DFT results

Within our DFT code (r2SCAN), AlN doped to 10^16.1 cm⁻³ with magnesium and grown at 1100 °C in 10^0 bar of hydrogen with the anion chemical potential a fraction 1 of the way from the anion-poor to the anion-rich limit (remark: hydrogen from H2 or its compound with the anion, whichever gives it the lower chemical potential) is found to have an EF (T = 300 K) of 0.278 eV, an acceptor ionisation energy of 0.309 eV and a log10 of the compensating charge density in cm⁻³ of 12.4.

Within HSE06, BaY2Se4 (Pnma) is found to have a calculated Eg (direct) of 2.16 eV.

A-type NiSi2/Si at a doping level of 3 × 10²⁰/cm³ was studied in PBEsol interface lineup with HSE06 bulk band edges including spin-orbit coupling, where its n-type barrier height φBn equals 0.605 eV.

Within VASP (PBEsol with hybrid band edges), the 4H polytype of SiC containing 10^17.5 Al atoms/cm³ and 10^17.2 Sn atoms/cm³ as dopants after growth at 1950 °C in a 10^−1 bar hydrogen ambient with anion share 1 (remark: hydrogen from H2 or its compound with the anion, whichever gives it the lower chemical potential; in holes, at the solubility limit) is found to have a log10 of the maximum achievable doping in cm⁻³ of 17.60.

Within r2SCAN+rVV10, the (110) surface of LiNiGa2 (#225) (NSP calculation) is found to have a workfunction of 3.60 eV.

La2Rh2Br (#194) was studied in r2SCAN+rVV10, where its calculated E_gap equals 0.00 eV.

Within VASP (PBEsol), CuAlO2, doped with 10^20.5 cm⁻³ Mg, grown at 450 °C with anion share 1 and copper share 0.5 and 10^−0.5 bar of hydrogen, annealed at 450 °C (remark: hydrogen from H2 or its compound with the anion, whichever gives it the lower chemical potential; an upper limit) is found to have a log10 of the compensating charge density in cm⁻³ of 12.

Within r2SCAN+rVV10, Ta7Mo2Bi (#129) is found to have a magnetic moment per atom of 0.00 Bohr magnetons per atom.

Within an estimate of Eu²⁺'s light (r2SCAN+U ΔSCF and a learned potential's force constants, scaled to measurement), LiSrBr3 (#62) is found to have an estimated Eu²⁺ 5d–4f emission energy of 3.01 eV.

Within PBEsol, a 1.4-micron Al3InAs4 layer with 3E16/cm³ doping is found to have an energy above the parent binary compounds of 8.6 meV/atom.

Within r2SCAN+rVV10, Cs2Zn5O6 (#22) is found to have a density of 4.85 g/cm^3 and a cohesive energy Ec of 3.55 eV per atom.

Sm2Al6H (#38) was studied in r2SCAN, where its heat of formation equals -0.42 eV per atom.

WAl12 (#204) (compare: mixture) was studied in RPBE, where its volume calculated with the RPBE functional equals 17.11 Å³ per atom and its RPBE formation energy equals -0.073 eV per atom.

Within r2SCAN with spin-orbit coupling, WO3 (#185) is found to have an overall single-axis fraction of the CBM spin texture (r2SCAN) of 50 % and a r2SCAN VBM valley splitting of 0.000 meV.

The (10-10) surface of La2Tl (#194) was studied in PBE, where its surface energy σ equals 0.74 J/m^2.

Within r2SCAN, the (210) surface of HT-TiPtGe (#62) is found to have a workfunction of 4.59 eV.